Task: estimate the ωB97M-V/SMD//B3LYP-D4 result for the third transition state in the aqueous cleavage of the Ge-Ge bond of GeH(OH)2-GeH3 (a cluster model of germanium) by HF (3 further explicit waters, etchant at 1 mol/L, associative path; at this point: H transfer).
Answer: IAO net charge q(Ge) of the central atom 1.57 e and IAO charge q(Ge) of the leaving atom -0.15 e

Q: What does ωB97M-V/SMD//B3LYP-D4 give for the fourth transition state in the aqueous cleavage of the Ge-Ge bond of GeF3-GeH3 (a cluster model of germanium) by HF2⁻ (3 further explicit waters, etchant at 1 mol/L, associative path; at this point: 2 H transfers)?
A: The IAO net charge q(Ge) of the central atom is 1.97 e and the IAO charge q(Ge) of the leaving atom is -0.34 e.